TiN(100) (bare) versus OH-terminated a-SiO₂ at 4.1 per nm², initial uptake of (1-ethyl-1,4-cyclohexadiene)(ethylbenzene)ruthenium after the inhibitor acetylacetone (enol) (100 Pa; a full layer wherever it stays), precursor at 10 Pa
functional: transition-state theory on rev-vdW-DF2//r2SCAN+rVV10 (no better than guessing on published processes)
remark: this method missed its lab check on sticking probabilities; first steps on ideal surfaces, not a film's selectivity; one patch of a glass that a learned potential made; the limits are for a further step that takes 1 s or no time; the reference surface relaxed to a lower form; the slab has a lower form; this approach missed its lab check on selectivity; uptake on SiO2 is rough; uptake on TiN(100) may be too low
lower limit of the base-10 logarithm of the rate of uptake on TiN(100) relative to that on SiO₂ at 150 °C: -62.7
lower limit of the base-10 logarithm of the rate of uptake on TiN(100) relative to that on SiO₂ at 250 °C: -50.7
lower limit of the base-10 logarithm of the rate of uptake on TiN(100) relative to that on SiO₂ at 350 °C: -42.4
log10(r_TiN(100)/r_SiO₂) upper bound (150 °C): -56.6
log10(r_TiN(100)/r_SiO₂) upper bound (250 °C): -42.9
log10(r_TiN(100)/r_SiO₂) upper bound (350 °C): -35.2